## MgHf9Ga2Sb4(1 0 0) slab (I-42m, No. 121)
r2SCAN+rVV10 results
specific surface energy: 1.73 J m⁻²

## BiSb3O6 (P21), (012) surface
r2SCAN+rVV10 results
specific surface energy: 0.42 J m⁻²

## HOF(0 1 2) slab (P2_12_12_1, No. 19)
r2SCAN+rVV10 results
specific surface energy: 0.18 J m⁻²

## LiAl2NbN4(0 0 1) slab (P2_1, No. 4)
DFT-r2SCAN results
specific surface energy: 1.87 J m⁻²

## SrMnBiH(1 1 3) slab (P4/nmm, No. 129)
DFT-r2SCAN results
remark: may be polar
specific surface energy: 0.72 J m⁻²

## GeSiB6 (Imma), (110) surface
DFT-r2SCAN results
specific surface energy: 2.19 J m⁻²

## CsTa3O8(10-14) slab (R-3m, No. 166)
DFT-r2SCAN results
specific surface energy: 0.70 J m⁻²

## Cu3PSe2S2(2 1 0) slab (Pmn2_1, No. 31)
r2SCAN+rVV10 results
specific surface energy: 0.48 J m⁻²

## Hf6O(11-23) slab (P-31c, No. 163)
DFT-r2SCAN results
specific surface energy: 2.09 J m⁻²

## TiTa2O4N2(-1 2 1) slab (P-1, No. 2)
DFT-r2SCAN results
specific surface energy: 1.42 J m⁻²

## Rb4Ga4Ge19(2 1 0) slab (P-43n, No. 218)
DFT-r2SCAN results
remark: may be polar
specific surface energy: 0.80 J m⁻²

## Li3Pd2Tl4(01-13) slab (P-3m1, No. 164)
DFT-r2SCAN results
specific surface energy: 0.51 J m⁻²